DFT results

Crystal & Symmetry & Theory & Wavenumber of the most intense infrared band [cm^-1] & Maximum IR mode intensity [km/mol] & Combined IR intensity of all vibrational modes [km/mol] & Maximum polar-mode LO frequency ω_LO [cm^-1] \\
\hline
strontium gallium phosphide SrGa2P2 & R-3m & r²SCAN & 292 & 1562 & 2330 & 345 \\
strontium ruthenium iridium oxide SrRuIrO6 & P312 & r2SCAN and HSE06 & 546 & 5514 & 9828 & 687 \\
InAgGeS4 & I-4 & r2SCAN+rVV10 and r2SCAN & 308 & 672 & 1881 & 411 \\
CoCu2Sr2O2Se2 & I4/mmm & r2SCAN and PBEsol+U & 287 & 1697 & 4013 & 518 \\
strontium magnesium copper arsenide Sr3Mg2Cu2As4 & P-3m1 & r²SCAN & 271 & 852 & 2691 & 302 \\
In2BaSi3O10 & P2_1/m & r²SCAN & 1015 & 1749 & 11502 & 1099 \\
SrLaCuSe3 & Cmcm & r2SCAN+rVV10 and r2SCAN & 147 & 426 & 1247 & 214 \\
pyroxene ZnCaGe2O6 & - & r²SCAN & 319 & 1133 & 5916 & 872 \\